Simulation summary

- InAsP (37.5% P)/InAsP (62.5% P) heterojunction, coherently strained to (001)-oriented InP: HSE06+SOC conduction band offset (second layer relative to the first layer) 0.116 eV, valence band offset (first layer relative to the second layer) 0.143 eV, calculated energy gap of the first layer 0.697 eV, calculated energy gap of the second layer 0.956 eV
- AgNbO3/BiAl0.25Sc0.75O3 heterojunction, coherently strained to (001)-oriented SrTiO3: a dielectric-dependent hybrid+SOC (remark: this method failed a lab check: barrier for electrons) conduction band offset (second layer relative to the first layer) 1.24 eV